| formula | symmetry | system | functional | remark | result |
|---|---|---|---|---|---|
| InAl4N2As3 | I-4m2 | - | LDA | - | min. optical phonon freq. at Γ (imag. as negative) 42.57 cm^-1 |
| FePtSb6 | C2/m | - | TPSSh | - | calculated direct gap Eg,dir 0.442 eV |
| Fe3Al4 | I4/mmm | - | SOGGA | - | total magnetic moment per atom 0.5 Bohr magnetons per atom |
| Ba3Pb2Si2 | Immm | - | PBEsol | - | mean atomic volume 33 Å^3/atom |
| Cu3ZnTe4 | P-43m | - | PBEsol | - | calculated band gap 0.0 eV |
| AgSnTlS3 | Cmcm | under biaxial strain of +1.6% in the (001) plane, other dimensions fixed | HSE06 | - | calculated direct gap Eg,dir 1.091 eV; median energy of optical excitations 4.159 eV |
| Li3PtPd8 | R-3m | - | HSE06 | - | calculated band gap 0.0 eV |
| Zr3Pt4Ge4 | Immm | - | PBEsol | - | mean atomic volume 17 Å^3/atom |
| HfWO5 | Cm | - | GAM | doubtful | direction-averaged hole mass mh (harmonic mean) 1.535 m_0 |
| Nb4Zn3 | P6/mmm | - | HSE06 | - | calculated band gap 0.0 eV |
| Ca2PdCuP2 | P-6m2 | under biaxial strain of +1% in the (0001) plane | PET-OMAD-S (machine-learned potential) | - | strain-induced change in total energy 2.572 meV per atom; mean biaxial stress (tension positive) 2.165 GPa |
| Ti3Ga | I4/mmm | +3% biaxial strain in the (001) plane, other dimensions held | PET-OMat-S (machine-learned potential) | - | strain-induced change in total energy 22.28 meV per atom; mean biaxial stress (tension positive) 6.844 GPa |
| TaW5Mo4 | P4/mmm | under biaxial strain of +3% in the (001) plane, other dimensions fixed | PBEsol | - | strain-induced change in total energy 55.26 meV per atom; mean biaxial stress (tension positive) 17.82 GPa |
| Cr3W3Ge2 | R32 | - | MACE-MPA-0 (machine-learned potential) | - | bulk modulus B0 262 GPa |
| Cr2Ir2C | R-3m | - | PBEsol | - | mean atomic volume 11 Å^3/atom |
| EuFe5 | P6/mmm | - | PBEsol+SOC | - | electronic DOS in a window of about ±0.2 eV centered on the Fermi energy 2.233 states/eV per atom; highest spin magnetic moment among all atomic sites 6.153 Bohr magnetons; magnitude of the largest atomic orbital magnetic moment 0.899 Bohr magnetons |